First-principles data

(001)-oriented tetragonal ZrNiSi surface (I4/mmm), 12.9 Å slab; r2SCAN+rVV10; calculated band gap: 0.00 eV
ZrO2, (001) film, about 8 Å thick, with Se for the outermost O; SCAN; calculated band gap: 1.09 eV
(112̄0)-oriented hexagonal Si₃C surface (P6̄m2), 6.8 Å slab; HSE06; calculated band gap: 0.69 eV
(101)-oriented tetragonal Hf₄CuZn surface (P4/mcc), 3.9 Å slab; BEEF-vdW; calculated band gap: 0.00 eV